Simulation summary

compound; symmetry; system; functional; remark; ¹⁷O A_iso [MHz]; electron–nuclear dipolar coupling constant T for ¹⁷O (A∥ = A_iso + 2T) [MHz]
quartz (silica); P3221, trigonal; Ir_Si, charge +2, spin 1/2, about C2 symmetry, nucleus: O with 2 Si at 1.59 to 1.64 Å, 3.36 Å from the atom with the most spin, mean of 2 alike; r²SCAN on HSE06 geometries; in a test radical the isotropic part was over 25% off the all-electron value; -0.98; -1.72